With r2SCAN meta-GGA, we obtain for the (10-11) surface of trigonal strontium metatantalate (No. 162) an ionization potential of 7.4 eV.

With r2SCAN+rVV10, we obtain for the (101) surface of Na3TaSe4 (P-421c) an ionization potential of 4.7 eV.

With r2SCAN+U+rVV10, we obtain for the (011) surface of VO[BO2F(OH)] (P212121) an ionization potential of 8.4 eV.

With r2SCAN meta-GGA, we obtain for the (001) surface of orthorhombic Ba1 Ca1 O4 Si1 (No. 62) an ionization potential of 4.8 eV.

With r2SCAN+rVV10, we obtain for the (021) surface of orthorhombic Bi2 Cs4 O5 (No. 63) an ionization potential of 3.4 eV.

With r2SCAN+rVV10, we obtain for the (111) surface of cubic Ag1 Ba2 Sb1 (No. 225) an ionization potential of 2.8 eV.

With r2SCAN meta-GGA, we obtain for the (100) surface of tetragonal Be3 Ge1 N5 P1 (No. 81) an ionization potential of 5.8 eV.

Calculations on the (12-1) surface of monoclinic Al1 Li1 Mg2 N4 Sr2 (No. 11) with r2SCAN meta-GGA yield an ionization potential of 3.0 eV.

With r2SCAN meta-GGA, we obtain for the (001) surface of orthorhombic Ba2 Hf1 N4 Zr1 (No. 51) an ionization potential of 2.1 eV.

Calculations on the (100) surface of SrTi3O7 (P21/m) with r2SCAN meta-GGA yield an ionization potential of 6.9 eV.

Calculations on the (051) surface of orthorhombic As4 Be9 Te6 Zn3 (No. 21) with r2SCAN meta-GGA yield an ionization potential of 5.2 eV.

Calculations on the (11-20) surface of rhombohedral Be3 Hg1 I6 (No. 148) with r2SCAN+rVV10 yield an ionization potential of 5.8 eV.

With r2SCAN meta-GGA, we obtain for the (110) surface of NaCa12Sn4SbTe18 (P4mm) an ionization potential of 4.2 eV.

With r2SCAN+U, we obtain for the (102) surface of tetragonal B1 Cu1 O2 (No. 122) an ionization potential of 5.2 eV.

Calculations on the (10-2) surface of triclinic Bi2 Hf3 Lu2 O12 (No. 2) with r2SCAN meta-GGA yield an ionization potential of 5.9 eV.

Calculations on the (111) surface of bixbyite In2O3 (Ia-3) with r2SCAN meta-GGA yield an ionization potential of 6.4 eV. When In2O3 (Ia-3) is measured, the ionisation energy is 8.15 eV.